{"formula": "tetragonal SrMg2P2", "sg": "I4/mmm", "xc": "DFT (r2SCAN)", "E_f [eV/atom]": -1.01}
{"formula": "monoclinic Ag5Sn", "sg": "P2/m", "xc": "SCAN+rVV10", "DOS within ~0.4 eV of E_F [states/eV per atom]": 0.284}
{"formula": "tetragonal Sr2NbO4", "sg": "I4/mmm", "case": "at 20 GPa", "xc": "MACE-MPA-0 (machine-learned potential)", "lowest optical phonon frequency at Γ (imaginary shown as negative) [cm^-1]": 120.1}
{"formula": "tetragonal MgPtCu2", "sg": "P4/mmm", "xc": "WC", "E_f [eV/atom]": -0.38}
{"formula": "cubic Ba2HfZrO6", "sg": "Fm-3m", "xc": "BEEF-vdW", "lowest optical phonon frequency at Γ (imaginary shown as negative) [cm^-1]": 44.45}
{"formula": "BaPbLu4O8", "sg": "Amm2", "case": "-3% biaxial strain in the (001) plane", "xc": "DFT (PBEsol)", "V/N [Å³/atom]": 14.0}
{"formula": "tetragonal RbMgP", "sg": "P4/nmm", "case": "on the lattice of KMgP", "xc": "DFT (LDA)", "calculated lowest direct bandgap [eV]": 1.636}
{"formula": "monoclinic Ga2Al4N3As3", "sg": "Cm", "case": "+0.8% uniaxial strain along [100]", "xc": "DFT (PBEsol)", "lattice constant a [Å]": 13.43, "b-axis lattice constant [Å]": 3.532, "cell parameter along the c axis [Å]": 8.431, "ρ [g cm⁻³]": 4.428, "average nearest-neighbor distance [Å]": 2.091, "minimum first-shell distance around N [Å]": 1.873}